TaNb4Se4 [I4/m] / r2SCAN meta-GGA / formation energy -0.77 eV/atom
Ge₃Pt₅Si₂Ti₅ [No. 160] / optB86b-vdW (remark: doubtful: it includes the strain energy of another functional's geometry) / formation energy -0.89 eV/atom
N₆YZr₅ [No. 12] / DFT-LDA (remark: doubtful: it includes the strain energy of another functional's geometry) / formation energy -2.24 eV/atom
AgSr₈Zn [No. 65] / DFT (PBEsol) / formation energy -0.07 eV/atom